Relaxed structures from a DFT study of Mg on Sc's site in Sc2O3 (Ia-3)

They can include metastable forms and reference structures, such as a clean host or a free molecule. Learned potentials proposed many of the starting structures, and made any amorphous part.

A periodic cell (MgO96Sc63, charge -1), relaxed in HSE06:
160
Lattice="9.8337 0 -9.8337 -9.8337 -9.8337 0 -9.8337 0 -9.8337" pbc="T T T"
O -1.388 -1.294 -18.728
O -3.976 -3.53 -18.373
O -6.209 -5.859 -18.281
Sc -2.819 -4.911 -17.206
Sc -2.122 -0.011 -17.194
Sc -9.839 -7.376 -16.857
Sc -4.914 -2.426 -16.834
O -3.611 -0.958 -16.153
O -8.537 -8.891 -16.14
O -6.21 -3.99 -16.134
O -5.855 -8.447 -16.043
O -3.978 -6.309 -16.043
O -0.927 -1.383 -16.044
O -11.215 -8.541 -15.694
O -8.445 -6.21 -15.691
O -3.531 -3.634 -15.684
Sc -7.377 -7.73 -14.751
Sc -2.459 -7.019 -14.752
Sc -4.921 -4.913 -14.753
Sc -7.36 -2.795 -14.762
Sc -0.004 -0.002 -14.755
Sc -2.491 -2.083 -14.748
O -13.348 -8.528 -13.793
O -3.529 -8.542 -13.812
O -6.306 -6.213 -13.808
O -1.387 -3.623 -13.81
O 1.392 -1.293 -13.812
O -8.891 -8.445 -13.459
O -10.773 -6.305 -13.457
O -0.942 -6.304 -13.459
O -5.86 -3.535 -13.459
O -6.208 -8.895 -13.364
O -3.625 -5.86 -13.362
O -8.545 -3.978 -13.36
O 1.294 -3.977 -13.364
O -3.959 -1.402 -13.445
O -1.283 -0.933 -13.365
Sc -0.005 -2.455 -12.653
Sc -4.917 -7.374 -12.647
Sc -12.667 -9.831 -12.325
Sc -11.94 -4.919 -12.295
Sc -7.023 -4.912 -12.293
Sc -2.104 -4.911 -12.296
Sc 2.102 -0.001 -12.293
Sc 7.021 0 -12.291
Sc -4.906 -2.443 -11.956
Sc -9.839 -7.379 -11.938
Sc 0.002 -7.378 -11.94
Sc 4.916 -2.458 -11.936
O -11.128 -8.893 -11.221
O -1.293 -8.894 -11.222
O -8.543 -5.859 -11.22
O 1.293 -5.856 -11.225
O -3.623 -3.978 -11.222
O -6.209 -0.944 -11.216
O 3.624 -0.939 -11.226
O -13.818 -8.448 -11.118
O -3.974 -8.444 -11.13
O -5.857 -6.305 -11.127
O -10.775 -3.531 -11.124
O -0.939 -3.526 -11.127
O -8.894 -1.391 -11.123
O 0.94 -1.387 -11.128
O -8.447 -8.542 -10.776
O -11.224 -6.21 -10.773
O -1.386 -6.207 -10.776
O -6.308 -3.628 -10.773
O 3.53 -3.623 -10.774
O -3.533 -1.293 -10.761
O 6.306 -1.292 -10.777
Sc -4.919 -9.83 -9.83
Sc -12.295 -7.736 -9.84
Sc -2.459 -7.728 -9.829
Sc -7.372 -7.023 -9.832
Sc 2.462 -7.021 -9.84
Sc -9.835 -4.918 -9.833
Sc -4.917 -4.917 -9.834
Sc 0.001 -4.916 -9.835
Sc -12.295 -2.813 -9.828
Sc -2.461 -2.811 -9.836
Sc -7.374 -2.106 -9.839
Sc 2.462 -2.098 -9.828
Sc -4.915 -0.004 -9.838
Sc 0 0 -9.834
O -16.139 -8.542 -8.891
O -6.3 -8.541 -8.907
O -13.364 -6.211 -8.894
O -3.526 -6.206 -8.895
O -8.448 -3.627 -8.892
O 1.391 -3.624 -8.895
O -1.387 -1.292 -8.892
O 3.984 -1.386 -8.55
O -3.624 -8.89 -8.452
O -10.774 -8.447 -8.54
O -0.939 -8.443 -8.545
O -8.895 -6.308 -8.541
O 0.942 -6.303 -8.544
O -3.977 -3.529 -8.541
O -5.859 -1.39 -8.538
O -13.458 -8.895 -8.442
O -6.211 -5.856 -8.446
O -11.127 -3.978 -8.443
O -1.29 -3.975 -8.448
O -8.54 -0.94 -8.446
O 1.295 -0.941 -8.447
Sc -14.749 -7.376 -7.732
Sc -4.927 -7.391 -7.712
Sc -9.835 -2.456 -7.728
Sc 0.006 -2.455 -7.73
Sc -7.73 -4.923 -7.372
Sc -2.81 -4.922 -7.375
Sc 2.106 -4.915 -7.373
Sc -7.021 0 -7.377
Sc -2.102 0.001 -7.375
Sc 2.834 -0.003 -7.343
Sc -9.828 -7.379 -7.015
Sc -4.917 -2.46 -7.021
O -8.55 -8.901 -6.303
O -11.128 -5.857 -6.304
O -1.289 -5.856 -6.308
O -6.209 -3.974 -6.306
O -3.625 -0.939 -6.304
O -5.874 -8.432 -6.223
O -3.973 -6.299 -6.209
O -8.892 -3.53 -6.209
O 0.939 -3.529 -6.211
O -0.943 -1.389 -6.209
O -11.225 -8.541 -5.856
O -8.447 -6.211 -5.858
O -3.527 -3.621 -5.86
O -6.304 -1.292 -5.856
O 3.515 -1.306 -5.875
Sc -9.83 -9.832 -4.913
Sc -7.342 -7.751 -4.92
Sc -2.474 -7.039 -4.906
Sc -9.834 -4.917 -4.917
Sc -4.912 -4.921 -4.915
Sc 0 -4.917 -4.917
Sc -7.375 -2.815 -4.916
Sc -2.457 -2.104 -4.917
Sc -4.917 0 -4.917
Mg 4.917 0 -4.917
O -6.302 -6.2 -3.984
O -1.388 -3.624 -3.977
O 1.382 -1.292 -3.974
O -8.906 -8.45 -3.624
O -5.855 -3.525 -3.625
O -3.978 -1.387 -3.625
O -6.222 -8.876 -3.515
O -3.623 -5.844 -3.534
O -1.296 -0.943 -3.528
Sc -4.92 -7.408 -2.834
Sc 0.005 -2.458 -2.811
Sc -7.712 -9.823 -2.474
Sc -7.014 -4.923 -2.462
O -3.625 -3.975 -1.387
O -5.857 -6.304 -1.295
O -8.446 -8.54 -0.94
Sc -4.917 -4.917 0
Sc 0 0 0

A periodic cell (MgO96Sc63, net moment 1 μB), relaxed in HSE06:
160
Lattice="9.8337 0 -9.8337 -9.8337 -9.8337 0 -9.8337 0 -9.8337" pbc="T T T"
Sc -9.834 -9.832 -19.662
O -1.387 -1.289 -18.723
O -3.961 -3.522 -18.378
O -6.208 -5.817 -18.229
Sc -11.928 -9.824 -17.21
Sc -2.806 -4.913 -17.205
Sc -4.856 -2.391 -16.882
Sc -9.85 -7.378 -16.841
O -6.123 -4.086 -16.333
O -8.541 -8.894 -16.137
O -3.61 -0.921 -16.135
O -5.855 -8.447 -16.041
O -3.968 -6.298 -16.031
O -0.935 -1.384 -16.042
O -11.219 -8.538 -15.684
O -8.46 -6.218 -15.692
O -3.527 -3.613 -15.692
Sc -7.375 -7.728 -14.754
Sc -2.448 -7.032 -14.753
Sc -9.802 -4.887 -14.735
Sc -4.871 -4.921 -14.685
Sc -2.445 -2.101 -14.746
Sc -4.936 -0.028 -14.737
Sc 0.005 0 -14.748
Mg -7.453 -2.702 -14.645
O -13.371 -8.546 -13.81
O -3.532 -8.541 -13.81
O -6.295 -6.21 -13.824
O -1.385 -3.625 -13.813
O 1.389 -1.294 -13.811
O -8.892 -8.445 -13.459
O -10.769 -6.298 -13.456
O -0.944 -6.302 -13.459
O -5.854 -3.537 -13.514
O -3.965 -1.392 -13.459
O -6.212 -8.893 -13.363
O -3.62 -5.86 -13.353
O 1.293 -3.978 -13.361
O -1.287 -0.939 -13.36
O -8.568 -3.965 -13.33
Sc -4.926 -7.383 -12.642
Sc 0.003 -2.457 -12.648
Sc -7.732 -9.833 -12.292
Sc -11.933 -4.915 -12.295
Sc -7.039 -4.898 -12.326
Sc -2.102 -4.911 -12.29
Sc -2.813 0.001 -12.291
Sc 7.02 -0.001 -12.293
Sc -4.931 -2.465 -11.963
Sc -9.834 -7.372 -11.938
Sc -0.004 -7.374 -11.939
Sc 4.917 -2.457 -11.938
O -11.128 -8.894 -11.219
O -1.294 -8.891 -11.219
O -8.542 -5.863 -11.222
O 1.287 -5.855 -11.222
O -3.631 -3.975 -11.231
O -6.211 -0.939 -11.224
O 3.622 -0.941 -11.226
O -13.81 -8.444 -11.124
O -3.979 -8.443 -11.126
O -5.862 -6.305 -11.133
O -10.778 -3.529 -11.122
O -0.95 -3.525 -11.13
O -8.899 -1.383 -11.106
O 0.94 -1.39 -11.128
O -8.447 -8.546 -10.775
O -11.223 -6.209 -10.771
O -1.398 -6.206 -10.779
O -6.311 -3.622 -10.798
O 3.531 -3.625 -10.771
O -3.537 -1.292 -10.777
O 6.304 -1.291 -10.776
Sc -4.923 -9.826 -9.841
Sc -12.291 -7.728 -9.831
Sc -2.464 -7.729 -9.833
Sc -7.376 -7.023 -9.838
Sc 2.448 -7.025 -9.838
Sc -9.829 -4.917 -9.837
Sc -4.925 -4.92 -9.845
Sc -0.021 -4.909 -9.849
Sc 4.924 -4.905 -9.832
Sc -12.282 -2.809 -9.84
Sc -2.469 -2.807 -9.831
Sc -7.375 -2.103 -9.838
Sc 2.456 -2.106 -9.84
Sc -4.918 0 -9.837
Sc -0.002 -0.002 -9.833
O -16.136 -8.521 -8.889
O -6.31 -8.547 -8.887
O -13.368 -6.206 -8.887
O -3.536 -6.212 -8.894
O -8.44 -3.624 -8.893
O 1.364 -3.628 -8.922
O -1.387 -1.294 -8.891
O 0.922 -6.311 -8.551
O 3.989 -1.384 -8.557
O -10.772 -8.449 -8.541
O -0.945 -8.441 -8.537
O -8.894 -6.305 -8.541
O -3.983 -3.53 -8.546
O -5.857 -1.381 -8.543
O -13.458 -8.891 -8.442
O -3.626 -8.896 -8.448
O -6.21 -5.86 -8.448
O -11.12 -3.975 -8.444
O -1.296 -3.977 -8.443
O -8.54 -0.938 -8.441
O 1.296 -0.949 -8.449
Sc -14.743 -7.374 -7.715
Sc -4.923 -7.385 -7.726
Sc -9.829 -2.459 -7.728
Sc 0.013 -2.461 -7.716
Sc -16.854 -9.832 -7.375
Sc -7.729 -4.92 -7.378
Sc -2.816 -4.92 -7.374
Sc 2.008 -4.936 -7.405
Sc -2.102 -0.005 -7.374
Sc 2.812 -0.033 -7.362
Sc -9.828 -7.383 -7.022
Sc -4.918 -2.46 -7.023
O -8.539 -8.903 -6.301
O -11.121 -5.86 -6.305
O -1.294 -5.849 -6.3
O -6.21 -3.979 -6.303
O -3.626 -0.942 -6.306
O -5.859 -8.482 -6.205
O -3.984 -6.311 -6.206
O -8.893 -3.532 -6.208
O 1.012 -3.529 -6.219
O -0.938 -1.396 -6.204
O -11.222 -8.543 -5.86
O -8.441 -6.214 -5.858
O -3.535 -3.627 -5.859
O 3.547 -1.386 -5.878
O -6.306 -1.293 -5.859
Sc -7.376 -7.735 -4.915
Sc -2.457 -7.015 -4.911
Sc -9.829 -4.921 -4.918
Sc -4.918 -4.919 -4.916
Sc -7.374 -2.815 -4.917
Sc -2.46 -2.105 -4.915
Sc -4.917 -0.003 -4.917
Sc 0.006 -0.008 -4.904
O -6.304 -6.214 -3.968
O -1.392 -3.619 -3.979
O 1.361 -1.251 -3.937
O -8.894 -8.426 -3.622
O -5.858 -3.533 -3.623
O -3.984 -1.388 -3.625
O -6.211 -8.9 -3.528
O -3.625 -5.859 -3.525
O -1.309 -0.935 -3.531
Sc -4.915 -7.38 -2.811
Sc 0.004 -2.451 -2.808
Sc -7.021 -4.919 -2.456
Sc 2.096 0 -2.458
O -3.626 -3.977 -1.386
O -5.861 -6.305 -1.272
O -8.45 -8.531 -0.93

A periodic cell (MgO96Sc63, charge +1, net moment 2 μB), relaxed in HSE06:
160
Lattice="9.8337 0 -9.8337 -9.8337 -9.8337 0 -9.8337 0 -9.8337" pbc="T T T"
Sc -9.831 -9.824 -19.656
O -1.386 -1.287 -18.725
O -3.958 -3.518 -18.38
O -6.206 -5.812 -18.218
Sc -11.927 -9.824 -17.214
Sc -2.803 -4.914 -17.209
Sc -4.84 -2.379 -16.899
Sc -9.842 -7.396 -16.847
O -6.117 -4.078 -16.341
O -8.54 -8.894 -16.139
O -3.6 -0.919 -16.139
O -5.856 -8.444 -16.041
O -3.97 -6.293 -16.032
O -0.932 -1.385 -16.044
O -11.22 -8.537 -15.688
O -8.476 -6.218 -15.681
O -3.531 -3.612 -15.692
Sc -7.375 -7.731 -14.752
Sc -2.44 -7.03 -14.756
Mg -7.375 -2.613 -14.752
Sc -4.867 -4.927 -14.707
Sc -2.441 -2.104 -14.748
Sc -4.922 -0.01 -14.749
Sc 0.004 -0.004 -14.749
O -13.371 -8.549 -13.809
O -3.53 -8.537 -13.816
O -6.275 -6.218 -13.824
O -1.381 -3.626 -13.814
O 1.389 -1.293 -13.809
O -8.895 -8.445 -13.463
O -10.78 -6.293 -13.473
O -0.937 -6.308 -13.463
O -5.957 -3.529 -13.54
O -3.978 -1.402 -13.467
O -6.21 -8.894 -13.365
O -3.618 -5.849 -13.362
O 1.293 -3.979 -13.364
O -1.291 -0.941 -13.361
O -8.633 -4.077 -13.163
Sc -4.908 -7.396 -12.657
Sc 0.006 -2.457 -12.647
Sc -7.732 -9.831 -12.295
Sc -2.823 -9.824 -12.291
Sc -11.947 -4.914 -12.295
Sc -6.935 -4.945 -12.278
Sc -2.095 -4.91 -12.291
Sc -2.813 -0.002 -12.291
Sc -9.843 -7.375 -11.955
Sc -4.93 -2.45 -11.961
Sc -0.001 -7.378 -11.943
Sc 4.911 -2.456 -11.942
O -8.544 -5.812 -11.286
O -11.128 -8.89 -11.226
O -1.291 -8.892 -11.219
O 1.287 -5.856 -11.218
O -3.629 -3.97 -11.241
O -6.214 -0.945 -11.223
O 3.62 -0.938 -11.228
O -13.81 -8.446 -11.125
O -3.975 -8.439 -11.131
O -5.846 -6.313 -11.127
O -10.792 -3.518 -11.124
O -0.943 -3.526 -11.124
O -8.91 -1.374 -11.103
O 0.941 -1.382 -11.125
O -8.451 -8.519 -10.782
O -11.218 -6.203 -10.782
O -1.39 -6.206 -10.778
O -6.285 -3.625 -10.79
O 3.524 -3.624 -10.769
O -3.54 -1.295 -10.781
O 6.303 -1.287 -10.78
Sc -14.751 -9.829 -9.834
Sc -9.833 -9.829 -9.836
Sc -4.919 -9.824 -9.849
Sc -12.292 -7.723 -9.835
Sc -2.458 -7.726 -9.835
Sc -7.365 -7.026 -9.831
Sc 2.448 -7.026 -9.839
Sc -9.837 -4.903 -9.837
Sc -4.901 -4.912 -9.829
Sc -0.016 -4.912 -9.842
Sc 4.921 -4.903 -9.834
Sc -12.292 -2.801 -9.835
Sc -2.458 -2.803 -9.835
Sc -7.374 -2.104 -9.833
Sc 2.457 -2.104 -9.838
O -16.133 -8.519 -8.889
O -6.31 -8.535 -8.898
O -13.367 -6.203 -8.888
O -3.526 -6.206 -8.893
O -8.44 -3.624 -8.902
O 1.368 -3.625 -8.881
O -1.377 -1.295 -8.889
O -8.89 -6.305 -8.569
O 3.993 -1.375 -8.568
O -3.625 -8.892 -8.452
O -10.774 -8.446 -8.546
O -0.942 -8.439 -8.539
O 0.93 -6.313 -8.544
O -6.204 -5.856 -8.452
O -3.974 -3.526 -8.547
O -5.857 -1.382 -8.545
O -13.456 -8.89 -8.444
O -11.119 -3.975 -8.45
O -1.288 -3.97 -8.43
O -8.536 -0.938 -8.443
O 1.297 -0.945 -8.447
Sc -14.741 -7.375 -7.716
Sc -4.915 -7.378 -7.728
Sc -9.828 -2.456 -7.728
Sc 0.013 -2.45 -7.71
Sc -16.853 -9.831 -7.376
Sc -7.725 -4.917 -7.382
Sc -2.822 -4.91 -7.379
Sc 2.018 -4.945 -7.393
Sc -2.104 -0.002 -7.379
Sc 2.818 -0.011 -7.381
Sc -9.827 -7.381 -7.031
Sc -4.923 -2.457 -7.024
O -8.537 -8.91 -6.303
O -11.12 -5.864 -6.312
O -1.298 -5.849 -6.309
O -6.21 -3.979 -6.307
O -3.625 -0.941 -6.309
O -5.857 -8.463 -6.21
O -3.98 -6.308 -6.208
O -8.891 -3.534 -6.213
O -0.939 -1.402 -6.203
O 1.04 -3.528 -6.131
O -11.213 -8.548 -5.862
O -8.44 -6.218 -5.872
O -3.536 -3.626 -5.857
O -6.306 -1.293 -5.861
O 3.569 -1.34 -5.91
Sc -0.05 -4.927 -4.964
Sc -7.375 -7.736 -4.918
Sc -2.477 -7.03 -4.914
Sc -9.825 -4.92 -4.922
Sc -4.925 -4.92 -4.915
Sc -7.375 -2.814 -4.918
Sc -2.476 -2.104 -4.923
Sc -4.921 -0.004 -4.922
Sc 0.006 -0.01 -4.922
O -6.31 -6.218 -3.965
O -1.385 -3.611 -3.978
O 1.348 -1.34 -3.927
O -8.893 -8.463 -3.626
O -5.859 -3.534 -3.624
O -3.984 -1.385 -3.627
O -6.213 -8.91 -3.534
O -3.631 -5.864 -3.525
O -1.316 -0.919 -3.531
Sc -4.924 -7.381 -2.806
Sc -0.077 -2.379 -2.771
Sc -7.025 -4.917 -2.455
Sc 2.099 -0.011 -2.456
O -3.632 -3.975 -1.387
O -5.861 -6.305 -1.268
O -8.44 -8.535 -0.939

A periodic cell (MgO96Sc63, net moment 1 μB), relaxed in HSE06:
160
Lattice="9.8337 0 -9.8337 -9.8337 -9.8337 0 -9.8337 0 -9.8337" pbc="T T T"
Sc -9.828 -9.825 -19.661
O -1.387 -1.291 -18.726
O -3.973 -3.529 -18.38
O -6.209 -5.863 -18.28
Sc -2.818 -4.914 -17.207
Sc -2.103 -0.001 -17.209
Sc -9.825 -7.383 -16.86
Sc -4.921 -2.451 -16.861
O -6.183 -3.964 -16.172
O -8.539 -8.893 -16.139
O -3.608 -0.935 -16.138
O -5.859 -8.445 -16.043
O -3.982 -6.298 -16.046
O -0.933 -1.387 -16.043
O -11.219 -8.541 -15.692
O -8.456 -6.21 -15.678
O -3.525 -3.619 -15.689
Mg -7.297 -2.702 -14.858
Sc -2.461 -7.015 -14.757
Sc -4.949 -4.887 -14.768
Sc -2.457 -2.105 -14.754
Sc 0 -0.003 -14.752
Sc 4.911 0.001 -14.754
Sc -7.376 -7.728 -14.748
O -13.362 -8.543 -13.808
O -3.531 -8.538 -13.818
O -6.291 -6.217 -13.81
O -1.382 -3.626 -13.81
O 1.389 -1.293 -13.81
O -8.896 -8.447 -13.461
O -10.782 -6.298 -13.471
O -0.934 -6.311 -13.462
O -3.98 -1.396 -13.464
O -6.21 -8.894 -13.365
O -3.623 -5.849 -13.369
O 1.293 -3.978 -13.365
O -5.93 -3.529 -13.449
O -1.292 -0.942 -13.363
O -8.628 -4.086 -13.17
Sc -4.901 -7.377 -12.661
Sc 0.001 -2.46 -12.645
Sc -7.73 -9.831 -12.293
Sc -2.823 -9.823 -12.292
Sc -11.944 -4.913 -12.297
Sc -6.925 -4.936 -12.263
Sc -2.101 -4.919 -12.294
Sc -2.815 -0.004 -12.294
Sc -9.842 -7.373 -11.953
Sc -4.93 -2.46 -11.953
Sc 0.006 -7.385 -11.942
Sc 4.912 -2.459 -11.94
O -8.542 -5.817 -11.272
O -11.126 -8.89 -11.227
O -1.291 -8.896 -11.22
O 1.293 -5.86 -11.22
O -3.621 -3.976 -11.226
O -6.213 -0.949 -11.219
O 3.623 -0.937 -11.227
O -13.812 -8.449 -11.127
O -3.972 -8.441 -11.131
O -5.839 -6.311 -11.117
O -10.79 -3.521 -11.124
O -0.934 -3.53 -11.122
O -8.907 -1.383 -11.111
O 0.94 -1.38 -11.125
O -8.448 -8.521 -10.78
O -11.217 -6.206 -10.782
O -1.381 -6.212 -10.775
O 3.523 -3.624 -10.775
O -3.53 -1.294 -10.777
O 6.304 -1.289 -10.779
O -6.281 -3.627 -10.746
Sc -4.917 -9.832 -9.84
Sc -12.293 -7.728 -9.837
Sc -2.453 -7.728 -9.835
Sc -7.365 -7.024 -9.83
Sc 2.459 -7.022 -9.83
Sc -9.84 -4.905 -9.837
Sc -4.896 -4.909 -9.819
Sc 0.007 -4.92 -9.824
Sc 4.912 -4.917 -9.831
Sc -12.302 -2.808 -9.829
Sc -2.448 -2.806 -9.837
Sc -7.373 -2.105 -9.828
Sc 2.458 -2.103 -9.831
Sc -4.916 -0.002 -9.835
Sc 0.001 0.001 -9.831
O -16.138 -8.545 -8.894
O -6.301 -8.531 -8.904
O -13.361 -6.208 -8.897
O -3.519 -6.206 -8.89
O -8.448 -3.625 -8.897
O 1.394 -3.622 -8.87
O -1.38 -1.292 -8.891
O -8.89 -6.305 -8.562
O 3.982 -1.383 -8.562
O -10.775 -8.444 -8.545
O -0.938 -8.443 -8.542
O 0.945 -6.304 -8.535
O -3.967 -3.524 -8.539
O -5.857 -1.39 -8.54
O -13.457 -8.893 -8.449
O -3.623 -8.891 -8.45
O -6.204 -5.855 -8.446
O -11.125 -3.977 -8.449
O -1.286 -3.974 -8.438
O -8.539 -0.941 -8.442
O 1.294 -0.939 -8.444
Sc -14.75 -7.371 -7.73
Sc -4.913 -7.373 -7.729
Sc -9.834 -2.457 -7.73
Sc 0.014 -2.465 -7.705
Sc -16.853 -9.832 -7.376
Sc -11.938 -9.833 -7.377
Sc -7.729 -4.918 -7.379
Sc -2.815 -4.911 -7.379
Sc 2.82 0 -7.376
Sc 2.122 -4.898 -7.343
Sc -9.835 -7.38 -7.023
Sc -4.92 -2.457 -7.021
O -8.54 -8.899 -6.307
O -11.126 -5.858 -6.309
O -1.297 -5.86 -6.315
O -6.21 -3.978 -6.307
O -3.63 -0.939 -6.308
O -5.857 -8.425 -6.212
O -3.973 -6.302 -6.21
O -8.892 -3.532 -6.212
O 0.937 -3.537 -6.155
O -0.952 -1.392 -6.209
O -11.214 -8.546 -5.858
O -8.447 -6.214 -5.866
O -3.532 -3.624 -5.855
O -6.306 -1.293 -5.857
O 3.556 -1.25 -5.897
Sc -0.046 -4.921 -4.984
Sc -7.375 -7.735 -4.919
Sc -2.469 -7.032 -4.915
Sc -9.833 -4.918 -4.919
Sc -4.921 -4.921 -4.917
Sc -7.377 -2.814 -4.917
Sc -2.472 -2.101 -4.922
Sc 0.019 -0.028 -4.931
Sc 4.911 -0.007 -4.931
O -6.31 -6.213 -3.977
O -1.39 -3.613 -3.976
O 1.369 -1.386 -3.957
O -8.892 -8.482 -3.63
O -5.857 -3.531 -3.627
O -3.982 -1.384 -3.626
O -6.212 -8.903 -3.534
O -3.63 -5.86 -3.53
O -1.307 -0.92 -3.533
Sc -4.923 -7.382 -2.813
Sc -0.061 -2.39 -2.787
Sc -7.022 -4.92 -2.457
Sc 2.105 -0.033 -2.473
O -3.63 -3.975 -1.391
O -5.857 -6.305 -1.293
O -8.441 -8.547 -0.948

A periodic cell (MgO96Sc63, charge -1), relaxed in HSE06:
160
Lattice="9.8337 0 -9.8337 -9.8337 -9.8337 0 -9.8337 0 -9.8337" pbc="T T T"
O -1.388 -1.293 -18.728
O -3.978 -3.531 -18.378
O -6.209 -5.862 -18.289
Sc -2.822 -4.911 -17.205
Sc -2.106 -0.002 -17.208
Sc -9.833 -7.366 -16.856
Sc -4.949 -2.466 -16.837
O -6.198 -3.989 -16.153
O -8.541 -8.897 -16.14
O -3.619 -0.938 -16.136
O -5.857 -8.448 -16.045
O -3.975 -6.306 -16.047
O -0.937 -1.388 -16.044
O -11.219 -8.543 -15.691
O -8.442 -6.217 -15.692
O -3.527 -3.621 -15.69
Sc -7.376 -7.73 -14.752
Sc -2.466 -7.017 -14.755
Sc -9.799 -4.888 -14.754
Sc -0.004 -4.917 -14.751
Mg -7.375 -2.78 -14.752
Sc -2.465 -2.102 -14.754
Sc 0 0.001 -14.753
Sc -4.953 -4.888 -14.75
O -13.362 -8.537 -13.81
O -3.532 -8.543 -13.813
O -6.309 -6.217 -13.812
O -1.387 -3.623 -13.811
O 1.388 -1.294 -13.813
O -8.894 -8.448 -13.459
O -10.776 -6.306 -13.457
O -0.939 -6.302 -13.459
O -3.97 -1.384 -13.458
O -6.21 -8.897 -13.364
O -3.624 -5.862 -13.361
O -8.553 -3.989 -13.351
O 1.293 -3.976 -13.364
O -5.826 -3.547 -13.434
O -1.29 -0.939 -13.364
Sc -4.918 -7.366 -12.648
Sc -0.002 -2.459 -12.648
Sc -12.649 -9.833 -12.297
Sc -7.731 -9.832 -12.293
Sc -11.929 -4.911 -12.299
Sc -7.027 -4.89 -12.322
Sc -2.109 -4.919 -12.294
Sc 7.022 -0.002 -12.296
Sc -4.928 -2.47 -11.952
Sc -9.834 -7.369 -11.94
Sc 0.002 -7.377 -11.939
Sc 4.918 -2.459 -11.938
O -11.126 -8.892 -11.222
O -1.293 -8.895 -11.223
O -8.542 -5.862 -11.215
O 1.293 -5.856 -11.225
O -3.622 -3.979 -11.217
O -6.21 -0.94 -11.221
O 3.624 -0.94 -11.226
O -13.812 -8.444 -11.127
O -3.976 -8.446 -11.128
O -5.855 -6.303 -11.127
O -10.773 -3.531 -11.126
O -0.94 -3.528 -11.13
O -8.894 -1.393 -11.119
O 0.938 -1.386 -11.13
O -8.444 -8.544 -10.775
O -11.222 -6.209 -10.773
O -1.388 -6.211 -10.776
O -6.307 -3.622 -10.761
O 3.53 -3.624 -10.779
O -3.527 -1.289 -10.775
O 6.305 -1.293 -10.776
Sc -12.292 -7.73 -9.835
Sc -2.459 -7.73 -9.835
Sc -7.374 -7.019 -9.839
Sc 2.456 -7.019 -9.831
Sc -9.832 -4.916 -9.84
Sc -4.92 -4.916 -9.839
Sc 0.003 -4.916 -9.831
Sc 4.915 -4.916 -9.831
Sc -12.292 -2.816 -9.835
Sc -2.459 -2.809 -9.835
Sc -7.374 -2.103 -9.837
Sc 2.457 -2.103 -9.834
Sc -4.916 -0.003 -9.839
Sc -0.001 -0.003 -9.831
Sc 4.914 0 -9.832
O -16.14 -8.544 -8.895
O -6.3 -8.542 -8.896
O -13.363 -6.209 -8.897
O -3.529 -6.211 -8.894
O -8.447 -3.624 -8.891
O 1.39 -3.622 -8.909
O -1.391 -1.289 -8.896
O 3.976 -1.393 -8.552
O -10.773 -8.444 -8.543
O -0.941 -8.446 -8.543
O -8.894 -6.304 -8.539
O 0.938 -6.303 -8.544
O -1.295 -3.979 -8.454
O -3.977 -3.528 -8.541
O -5.856 -1.386 -8.54
O -13.458 -8.892 -8.448
O -3.624 -8.895 -8.447
O -6.21 -5.856 -8.445
O -11.127 -3.976 -8.445
O -8.542 -0.94 -8.444
O 1.293 -0.94 -8.449
Sc -14.751 -7.369 -7.731
Sc -4.92 -7.378 -7.731
Sc -9.836 -2.459 -7.732
Sc 0.011 -2.47 -7.718
Sc -16.854 -9.832 -7.377
Sc -11.936 -9.833 -7.373
Sc -7.732 -4.919 -7.378
Sc -2.808 -4.919 -7.376
Sc 2.815 -0.018 -7.359
Sc 2.109 -4.89 -7.348
Sc -9.836 -7.378 -7.017
Sc -4.915 -2.459 -7.022
O -8.541 -8.89 -6.306
O -11.127 -5.852 -6.304
O -1.294 -5.862 -6.309
O -6.21 -3.976 -6.306
O -3.628 -0.939 -6.307
O -5.858 -8.439 -6.21
O -3.978 -6.302 -6.211
O -8.894 -3.528 -6.209
O 0.908 -3.547 -6.237
O -0.948 -1.384 -6.212
O -11.223 -8.537 -5.86
O -8.447 -6.207 -5.856
O -3.53 -3.623 -5.859
O -6.306 -1.294 -5.857
O 3.536 -1.282 -5.87
Sc -7.376 -7.73 -4.918
Sc -2.451 -7.017 -4.915
Sc -4.914 -4.917 -4.92
Sc -7.376 -2.814 -4.918
Sc -2.452 -2.102 -4.916
Sc -4.917 0.001 -4.917
Sc 0.019 -0.021 -4.912
Sc 4.897 -0.021 -4.924
O -6.304 -6.207 -3.981
O -1.39 -3.621 -3.981
O 1.38 -1.282 -3.967
O -8.893 -8.439 -3.627
O -5.857 -3.528 -3.627
O -3.98 -1.388 -3.626
O -6.21 -8.89 -3.53
O -3.624 -5.852 -3.532
O -1.298 -0.938 -3.534
Sc -4.915 -7.378 -2.82
Sc 0.032 -2.466 -2.833
Sc -7.019 -4.919 -2.459
Sc 2.101 -0.018 -2.478
O -3.624 -3.976 -1.392
O -5.858 -6.304 -1.298
O -8.451 -8.542 -0.941
Sc 0.003 0 -0.004
